Computed values

half-Heusler GaPtTa / vdW-DF3-opt1 (remark: without LO-TO splitting) / top optical phonon: 199 cm⁻¹
AsLa<sub>2</sub>O<sub>2</sub>SbZn<sub>2</sub> (#99), +1.6% equibiaxial strain in (001) / GAM / lowest optical phonon at the zone centre (negative if imaginary): 36.83 cm⁻¹
HfSnS3Te (P3m1) / LDA / density of states within about 0.2 eV of the Fermi level: 0.325 states/eV per atom
N<sub>4</sub>Ti<sub>3</sub> (#166) / HSE06 / calculated band gap: 0.63 eV [experiment: N4Ti3 (phase not stated): optical gap 0.93 eV]
Al<sub>3</sub>PtSi<sub>2</sub>Y<sub>3</sub> (#189) / HSE06 / density of states within about 0.2 eV of the Fermi level: 0.327 states/eV per atom / shear modulus (Hill average): 70.67 GPa / Young's modulus (Hill average): 173.4 GPa / elastic constant C11: 169.7 GPa / elastic constant C12: 70.77 GPa / elastic constant C13: 66.02 GPa
GeNi<sub>6</sub>Si<sub>2</sub> (#174) / PBEsol / resistivity at 300 K: 14.5 μΩ cm
C<sub>3</sub>Mo<sub>2</sub>W (#38) / r2SCAN+rVV10 / density of states within about 0.2 eV of the Fermi level: 0.177 states/eV per atom
BiBr<sub>6</sub>K<sub>2</sub>Li (#146) / WC (remark: without LO-TO splitting) / top optical phonon: 235 cm⁻¹
In<sub>6</sub>Ir (#123) / r2SCAN (remark: without LO-TO splitting) / top optical phonon: 158 cm⁻¹
NiFe2ZnN (P4/mmm) / HSE06 / density of states within about 0.2 eV of the Fermi level: 0.260 states/eV per atom / spin polarisation near the Fermi level: -64.97 % / largest spin moment on one atom: 2.875 μB
ordered Ge<sub>0.5</sub>Sn<sub>0.5</sub>S (#38) / r2SCAN-L (remark: doubtful: it includes the strain energy of another functional's geometry) / energy of formation: -0.35 eV per atom
Al<sub>7</sub>AsP<sub>6</sub> (#160) / HSE06 / calculated smallest direct gap: 3.044 eV